First-principles data

monoclinic NiCuBaF6 (C2); r²SCAN; a: 5.451 Å; unit-cell parameter b: 8.971 Å; unit-cell edge length c: 5.601 Å; density: 4.532 g/cm³; average nearest-neighbor distance: 2.018 Å; conventional unit cell angle β: 92.08 deg
W4S4Te3Se (Cm); r2SCAN+D3(BJ); a: 27.07 Å; unit-cell parameter b: 3.308 Å; unit-cell edge length c: 5.726 Å; density: 8.781 g/cm³; average nearest-neighbor distance: 2.521 Å; conventional unit cell angle β: 102.2 deg
trigonal Sc2C (P-3m1), (0001) in-plane biaxial strain of -2.25%; r²SCAN; a: 3.248 Å; unit-cell edge length c: 5.684 Å; density: 3.259 g/cm³; average nearest-neighbor distance: 2.251 Å; shortest Sc nearest-neighbour distance: 2.251 Å; maximum first-shell Sc–neighbour separation r_max: 2.251 Å
tetragonal IrSc2Mg (P4/mmm), (110) in-plane biaxial strain of +1%; r²SCAN; a: 3.139 Å; unit-cell edge length c: 8.389 Å; density: 6.158 g/cm³; average nearest-neighbor distance: 2.855 Å; shortest Ir nearest-neighbour distance: 2.760 Å; maximum first-shell Ir–neighbour separation r_max: 2.796 Å
rhombohedral ZrCaO3 (R-3c); HSE; a: 5.699 Å; unit-cell edge length c: 14.01 Å; density: 4.535 g/cm³; average nearest-neighbor distance: 2.132 Å; vs observed: ZrCaO3 (perovskite type, Pnma): density = 4.621 g/cm³ (X-ray cell volume)
tetragonal AlPt2Mg (P4/mmm), under uniaxial strain of -0.5% in the [001] direction; r²SCAN; a: 2.912 Å; unit-cell edge length c: 7.040 Å; density: 12.28 g/cm³; average nearest-neighbor distance: 2.657 Å; shortest Mg nearest-neighbour distance: 2.822 Å; maximum first-shell Mg–neighbour separation r_max: 2.912 Å
InGeP (P3m1), +1.5% biaxial strain in the (0001) plane; HSE; a: 4.173 Å; unit-cell edge length c: 10.09 Å; density: 4.765 g/cm³; average nearest-neighbor distance: 2.479 Å; shortest In nearest-neighbour distance: 2.531 Å; maximum first-shell In–neighbour separation r_max: 2.661 Å
Y3PdZn2 (P4/mmm), -2.4% uniaxial strain along [001]; r²SCAN; a: 3.573 Å; unit-cell edge length c: 10.32 Å; density: 6.350 g/cm³; average nearest-neighbor distance: 3.043 Å; shortest Zn nearest-neighbour distance: 3.052 Å; maximum first-shell Zn–neighbour separation r_max: 3.573 Å
TiTa3Si2C6 (P3m1); r²SCAN; a: 3.277 Å; unit-cell edge length c: 16.44 Å; density: 7.811 g/cm³; average nearest-neighbor distance: 1.980 Å
rhombohedral AlGa4N2As3 (R3m); r²SCAN; a: 3.671 Å; unit-cell edge length c: 45.54 Å; density: 5.235 g/cm³; average nearest-neighbor distance: 2.170 Å; shortest As nearest-neighbour distance: 2.340 Å; maximum first-shell As–neighbour separation r_max: 2.444 Å
rhombohedral Sn2NiCu2Ag3 (R3m), at 8 gigapascals; r²SCAN; a: 4.404 Å; unit-cell edge length c: 21.85 Å; density: 10.14 g/cm³; average nearest-neighbor distance: 2.601 Å; shortest Cu nearest-neighbour distance: 2.541 Å; maximum first-shell Cu–neighbour separation r_max: 3.192 Å
A-type Pm2O3; GGA-PBEsol; a: 3.785 Å; unit-cell edge length c: 5.908 Å; density: 7.653 g/cm³; average nearest-neighbor distance: 2.346 Å; vs observed: a = 3.81 Å (A-form (hexagonal)), density = 7.49 g/cm³ (A-form (hexagonal))